Computed values

* Ag1 Ni7 (Fm-3m, #225): PBEsol magnetic moment per atom 0.49 μB/atom
* Pt3Ir2Co5 (P3m1), +2.25% biaxial strain in the (0001) plane, other dimensions held: PBEsol magnetic moment per atom 0.97 μB/atom
* Fe1 Zn2 (I4/mmm, #139), spins up-up-down: PBEsol magnetic moment per atom 0.28 μB/atom
* Fe3 Ni1 (R-3m, #166): WC magnetic moment per atom 2.10 μB/atom